compound  symmetry  system  functional  calculated smallest direct gap [eV]
MgCu₂GeTe₄  I-42m  at 6 GPa  HISS  1.622
TiS2  C2/m  -  r²SCAN+D3(BJ)  0.332